Simulation summary

[r²SCAN molecular dynamics] reconstructed clean β-Ga2O3(010), recoil ejection of O from the surface, 50° off-normal (outward) kick at a random open azimuth on the outermost O atom, 2-fold O-Ga bonded to the surface, 1.37 nm² surface cell at 0 K (remark: not checked against measurements; a weaker kick sends it skimming sideways, and might free it in the end; from the kinematics of one elastic head-on hit from behind, so not a sputtering threshold): binary-collision lower limit on the He ion energy needed for the threshold recoil = 14.3 eV, binary-collision lower limit on the Ne ion energy needed for the threshold recoil = 9.31 eV, binary-collision lower limit on the Ar ion energy needed for the threshold recoil = 11.2 eV, binary-collision lower limit on the Kr ion energy needed for the threshold recoil = 17.1 eV, binary-collision lower limit on the Xe ion energy needed for the threshold recoil = 23.7 eV, lowest primary electron energy able to impart the threshold recoil = 63.1 keV
[r²SCAN molecular dynamics] initially bare Ru(10-10), then modified (added O: 6.5 per nm²), recoil ejection of O from the surface, kick along the outward normal to the O atom, which has 3 O-Ru bonds to the surface and is outermost, 0.92 nm² cell at 0 K (remark: this method missed its lab check on differences between elements' cohesive energies; from the kinematics of one elastic head-on hit from behind, so not a sputtering threshold): binary-collision lower limit on the He ion energy needed for the threshold recoil = 9.28 eV, binary-collision lower limit on the Ne ion energy needed for the threshold recoil = 6.02 eV, binary-collision lower limit on the Ar ion energy needed for the threshold recoil = 7.28 eV, binary-collision lower limit on the Kr ion energy needed for the threshold recoil = 11.0 eV, binary-collision lower limit on the Xe ion energy needed for the threshold recoil = 15.3 eV, lowest primary electron energy able to impart the threshold recoil = 41.6 keV